Crystal & System & Theory & Remark & Result \\
\hline
a-In–Ga–Zn–O with cation ratio In:Ga:Zn = 1:1:4 & O atom (of a hydroxyl; neighbours Ga at 1.92 Å (which has 4 O), Zn at 2.09 Å (4 O), Zn at 2.14 Å (4 O); H at 1.004 Å; 1.0 Å from the defect) at interstitial H (charge +1; as a hydroxyl; nearest metals Ga at 2.5 Å, Zn at 2.5 Å, Zn at 2.5 Å, Zn at 2.6 Å and Zn at 2.9 Å) & r²SCAN & such values missed their lab check; a learned potential made the glass & quadrupole coupling C_Q of ¹⁷O -4.42 MHz; field-gradient asymmetry η 0.28 \\
low-density a-InGaZnO$_{4}$ (ρ = 5.53 g/cm³) & O atom (neighbours Ga at 1.81 Å (which has 4 O), Zn at 1.92 Å (4 O), In at 2.17 Å (4 O); 3.32 Å from the defect) at an O vacancy (charge 0; the missing O was bonded to 2 In and 1 Ga; nearest metals In at 1.5 Å, Ga at 1.7 Å, In at 2.5 Å, Zn at 3.2 Å and In at 3.5 Å) & LAK on r²SCAN geometries & such values missed their lab check; a learned potential made the glass & quadrupole coupling C_Q of ¹⁷O 3.84 MHz; field-gradient asymmetry η 0.85 \\
amorphous In-Ga-Zn oxide (In:Ga:Zn = 4:1:1) & O atom (bonded to 3 In; 3.61 Å from the defect) at an O vacancy holding one H (charge +1; as H on metal; the missing O was bonded to 2 In and 1 Ga; nearest metals In at 2.0 Å, In at 2.2 Å, Ga at 2.9 Å, In at 3.3 Å and In at 3.9 Å) & r²SCAN & such values missed their lab check; a learned potential made the glass; includes a lasting rearrangement of the glass & quadrupole coupling C_Q of ¹⁷O 5.49 MHz; field-gradient asymmetry η 0.38 \\
non-crystalline In-Ga oxide of metal composition In:Ga = 1:1 & O atom (bonded to 3 Ga; 2.96 Å from the defect) at an O vacancy holding two H (charge 0; as two H on metals; the missing O was bonded to 1 In and 2 Ga; nearest metals Ga at 1.9 Å, Ga at 2.0 Å, In at 2.2 Å, In at 3.2 Å and Ga at 3.2 Å) & LAK on r²SCAN geometries & such values missed their lab check; a learned potential made the glass & quadrupole coupling C_Q of ¹⁷O 5.27 MHz \\
a-In–Ga–Zn–O with cation ratio In:Ga:Zn = 3:1:2 & O atom (bonded to 2 Ga and 1 Zn at 1.80 to 1.98 Å), pristine, quenched model 1 & r²SCAN & such values missed their lab check; a learned potential made the glass & quadrupole coupling C_Q of ¹⁷O -4.96 MHz; field-gradient asymmetry η 0.58 \\
a-In–Ga–Zn–O with cation ratio In:Ga:Zn = 5:1:6 & O atom (bonded to 2 In, 1 Ga and 1 Zn at 1.88 to 2.31 Å), pristine, quenched model 4 & r²SCAN with semicore states & such values missed their lab check; a learned potential made the glass & quadrupole coupling C_Q of ¹⁷O -2.43 MHz \\
amorphous In-Zn oxide (In:Zn = 5:1) & O atom (bonded to 3 In and 1 Zn at 2.07 to 2.26 Å), defect-free, quenched sample 1 & r²SCAN & such values missed their lab check; a learned potential made the glass & quadrupole coupling C_Q of ¹⁷O 2.86 MHz; field-gradient asymmetry η 0.32 \\
a-In–Ga–Zn–O with cation ratio In:Ga:Zn = 1:3:6 & O atom (bonded to 1 Ga and 3 Zn at 1.82 to 2.25 Å), pristine, quenched model 2 & r²SCAN with semicore states & such values missed their lab check; a learned potential made the glass & quadrupole coupling C_Q of ¹⁷O 3.78 MHz \\